Simulation summary

When TiC<sub>2</sub>N<sub>4</sub> (Pbcn, orthorhombic) is calculated with r²SCAN+D4 (remark: without LO-TO splitting), the highest Γ-point phonon frequency is 2273 cm-1.
When Rb2Se (Pnma) is calculated with r2SCAN meta-GGA, the magnetic moment per atom is 0.00 μB/atom.
When In4Sn (R3m) (wavelength: 633, thickness: 10) is calculated with r2SCAN meta-GGA, the CIELAB b* is 0.00, the C* is 1, the planar-surface α<sub>s</sub> is 11 %, the visible light transmittance of a film 10 nm thick is 13 %, the hyperbolic window width ΔE is 0.00 eV and the 633 nm reflectivity contrast between light polarizations is 1 points.
When La<sub>2</sub>NBr<sub>3</sub> (Ibam, orthorhombic) is calculated with r2SCAN meta-GGA, the magnetic moment per atom is 0.00 μB/atom.
We ran r2SCAN meta-GGA on Rh<sub>2</sub>CaP<sub>2</sub> (I4/mmm, tetragonal) (element: Rh) and found that its mean screening shift of the Rh 3d5/2 core level is 0.16 eV.
When corundum-type Mg4Ta2O9 (P-3c1) is calculated with r2SCAN meta-GGA, the theoretical density is 6.22 g/cm3, the ΔE vs. competing phases is -26 meV atom⁻¹ and the cohesive energy E<sub>c</sub> is 6.31 eV atom⁻¹.
We ran a learned potential, harmonic, on a structure that the potential relaxed and DFT didn't on Pb<sub>12</sub>ZrK<sub>16</sub>O<sub>4</sub> (P-43n, cubic) (element: K) and found that its minimum optical mode frequency at Γ from a machine-learning force field (MLFF, imaginary modes negative) is 17 cm-1, its ω<sub>max</sub>(Γ) (MLIP, no LO-TO splitting) is 673 cm-1, its MLIP-predicted frequency of the softest cell-doubling mode (negative for an unstable mode) is -6 cm-1 and its highest phonon frequency from a machine-learned interatomic potential is 673 cm-1.
We ran r²SCAN with independent particles and HSE06's gap on Ge<sub>4</sub>Te<sub>2</sub>SeS (Cm, monoclinic) and found that its maximum theoretical power conversion efficiency (PCE) of a solar absorber layer 100 nm thick is 23.8 %.
When Al<sub>2</sub>YC<sub>2</sub> (P-3m1, trigonal) is calculated with r2SCAN meta-GGA, the volume per atom is 13.6 Å3/atom.
We ran r2SCAN meta-GGA on LiN3 (P6/mmm) and found that its magnetic moment per atom is 0.00 μB/atom.
When In<sub>2</sub>MgLi (P4/mmm, tetragonal) is calculated with r2SCAN meta-GGA, the theoretical density is 5.05 g/cm3, the ΔE vs. competing phases is 20 meV atom⁻¹, the cohesive energy E<sub>c</sub> is 2.26 eV atom⁻¹ and the electronic density of states at the Fermi level N(E<sub>F</sub>) is 0.31 per eV per atom.
When ZnNaSb (P6<sub>3</sub>mc, hexagonal) is calculated with r²SCAN+rVV10, the calculated electronic band gap is 0.39 eV.
We ran r2SCAN meta-GGA on Sr3YRhO6 (R-3c) and found that its magnetic moment per atom is 0.00 μB/atom.
We ran r²SCAN, of the electrons alone, at long wavelengths on VNbO<sub>5</sub> (P4, tetragonal) and found that its refractive index is 2.247 and its refractive index anisotropy (Δn) is 0.345.
When SmO<sub>2</sub>H (R-3m, rhombohedral) is calculated with r2SCAN meta-GGA, the formation energy is -2.64 eV atom⁻¹.
When WMnN<sub>2</sub> (R3m, rhombohedral) is calculated with r2SCAN meta-GGA, the effective hole mass m<sub>h</sub>* along the direction of largest mass is 1.10 m₀, the energy separation between the highest and second-highest valence bands at the VBM k-point is 0.84 eV, the minimum energy separation to the next conduction band for states near the CBM is 0.28 eV and the minimum splitting between the top two valence bands near the VBM is 0.77 eV.
We ran HSE06 hybrid DFT on AgP<sub>2</sub> (P2<sub>1</sub>/c, monoclinic) and found that its calculated electronic band gap is 1.25 eV.
When Cs<sub>2</sub>TeI<sub>2</sub>Cl<sub>4</sub> (P-1, triclinic) is calculated with r²SCAN+rVV10, the theoretical density is 4.00 g/cm3 and the cohesive energy E<sub>c</sub> is 2.70 eV atom⁻¹.
We ran r²SCAN, for the best-conducting or the mean polarisation on In<sub>7</sub>Pd<sub>3</sub> (Im-3m, cubic) (remark: above a zero of ε1 at 0.92 eV that is too damped to count) and found that its lowest plasmon energy ħω_p (highest-conductivity or averaged polarization) is 11.89 eV.
When Pb<sub>3</sub>RhSr (P-6m2, hexagonal) is calculated with DFT (PBEsol), the volume per atom is 28.3 Å3/atom.
We ran phonons alone in r²SCAN, at 300 K on ZrNi2Si2 (I4/mmm) and found that its mean free path of conduction electrons at 300 K with the r2SCAN meta-GGA is 8.5 nm.
We ran r²SCAN+rVV10 on TlSeCl (P1, triclinic) and found that its formation energy is -0.78 eV atom⁻¹.
When PbLa<sub>3</sub>C (Pm-3m, cubic) is calculated with r2SCAN meta-GGA, the ω<sub>log</sub> (r2SCAN) is 12.1 meV, the λ<sub>L</sub> (clean limit, r2SCAN) is 88 nm, the superconducting coherence length in the clean limit is 87 nm, the r2SCAN superconducting gap anisotropy on the Fermi surface is 92 % and the λ⟨ω²⟩ (r2SCAN) is 274 meV².
When Li2CaTeI2 (I4/mmm) (start: r²SCAN) is calculated with GW (G0W0 from r²SCAN), the calculated electronic band gap is 4.26 eV.